Calculated properties

reaction Mo(CH2CHCH2)Cp(CO)2* → MoCp(CO)2* + CH2CHCH2* on Mo(110) precovered with 4.6 H per nm², 1.75 nm² of surface per periodic cell
functional: rev-vdW-DF2
remark: this method missed its lab check on clean surfaces' barriers; a bond is so stretched that an adsorbate may be little more than its pieces; an adsorbed state may be short-lived; only an estimate, as no saddle converged
forward barrier E_a,fwd, referenced to the adsorbed reactant: 0.12 eV

dissociation of adsorbed TaBr into adsorbed Ta and Br on Al-terminated Al3Ta(110)
functional: r2SCAN+rVV10//rev-vdW-DF2
remark: the same calculation in rev-vdW-DF2 missed its lab check
forward barrier E_a,fwd, referenced to the adsorbed reactant: 1.14 eV

Si2(ads) → 2 Si(ads) on mixed-terminated (Al/Ni) NiAl(110)
functional: RPBE//rev-vdW-DF2
remark: the saddle has no imaginary mode on a rigid slab; the top lies below the separated reactants or products
forward barrier E_a,fwd, referenced to the adsorbed reactant: 0.32 eV

the reaction SiHBr3* → SiBr3* + H* on Si-terminated tetragonal MoSi2(112)
functional: optB88-vdW//rev-vdW-DF2
remark: the same calculation in rev-vdW-DF2 missed its lab check
forward barrier E_a,fwd, referenced to the adsorbed reactant: 0.45 eV
apparent activation barrier, referenced to the gas-phase reactant: -0.17 eV

dissociation of adsorbed SiCl2I into adsorbed SiClI and Cl on the Co/Si-terminated CoSi(100) surface
functional: RPBE//rev-vdW-DF2
forward barrier E_a,fwd, referenced to the adsorbed reactant: 0.32 eV

the reaction SiFCH3* → SiCH3* + F* on W(110)
functional: RPBE//rev-vdW-DF2
forward barrier E_a,fwd, referenced to the adsorbed reactant: 0.05 eV

PF2O* dissociation to PF2* + O* at the (111) surface of iridium
functional: r2SCAN+rVV10//rev-vdW-DF2
remark: the same calculation in rev-vdW-DF2 missed its lab check
forward barrier E_a,fwd, referenced to the adsorbed reactant: 1.92 eV

BH3* dissociation to BH2* + H* at the (111) surface of rhodium
functional: optB88-vdW//rev-vdW-DF2
remark: the same calculation in rev-vdW-DF2 missed its lab check
forward barrier E_a,fwd, referenced to the adsorbed reactant: 0.07 eV
apparent activation barrier, referenced to the gas-phase reactant: -2.37 eV